Simulation summary

TM predicts that the Li2BaAs2(100) surface (I4/mmm, #139) (6.7 Å slab) has an ionization potential of 2.81 eV.
HSE06 gives the (11-20) surface of CsLuTe2 (R-3m) (8.8 Å film) an ionization potential of 4.65 eV.
WC predicts that the (11-20) surface of MgCd2HgTe4 (R3m) (4.6 Å film) has an ionization potential of 5.48 eV.
r2SCAN+SOC predicts that a sheet of ZrSnS4 (Cm, #8) (2-layer slab) has an ionization potential of 6.88 eV.
PBEsol gives the (100) surface of gamma-TeO2 (P212121) (10.7 Å film) an ionization potential of 6.47 eV.
TASK predicts that the (001) surface of SrAgBi (P4/nmm) (15.0 Å film) has an ionization potential of 1.83 eV.
BLYP predicts that the CuInS2(110) surface (Pnma, #62) (9.2 Å slab) has an ionization potential of 5.28 eV. When CuInS2 (I-42d) is measured, the ionisation energy is 5.05 eV.
vdW-DF3-opt2 predicts that a (100) film of Zn2Ge3O8 (with a thickness of about 10 Å, orientation given in the ordered crystal's own axes) has an ionization potential of 6.88 eV.